DFT-r2SCAN run on c-boron nitride, nickel substituting for boron (NiB) finished: on-site magnetic moment of Ni in the +1 charge state, integrated over the PAW sphere = 1.20 Bohr magnetons, on-site magnetic moment of Ni in the 0 charge state, integrated over the PAW sphere = 1.70 Bohr magnetons, on-site magnetic moment of Ni in the -1 charge state, integrated over the PAW sphere = 1.38 Bohr magnetons, on-site magnetic moment of Ni in the -2 charge state, integrated over the PAW sphere = 0.79 Bohr magnetons
DFT-r2SCAN run on hafnium oxide in Pca21, nickel in an interstitial position (Ni_i) (remark: a lower state may be missing) finished: on-site magnetic moment of Ni in the +3 charge state, integrated over the PAW sphere = 0.79 Bohr magnetons, on-site magnetic moment of Ni in the +2 charge state, integrated over the PAW sphere = 1.50 Bohr magnetons, on-site magnetic moment of Ni in the +1 charge state, integrated over the PAW sphere = 0.86 Bohr magnetons